First-principles data

Formula, Case, Theory, Remark, Separation between the attacked Ge and the departing Ge [Å], Distance between the attacked Ge and the Cl of the molecule [Å], Internuclear distance r from the transferred H to the Cl of the attacking molecule [Å], r(leaving Ge···transferred H) [Å]
amorphous GeSe, "reaction Ge-Ge + HCl → Ge-Cl + H-Ge of one molecule with one Ge-Ge bond, at one 2.6 Å bond picked for a low transition state, with the attacked Ge bonded to 3 Se and 1 Ge, and the leaving Ge to 2 Se and 1 Ge at angles of 92° and 93° to the bond, in the product", r2SCAN+rVV10, a learned potential made the glass; the attacked bond doesn't fully break, 2.50, 2.39, 3.11, 1.54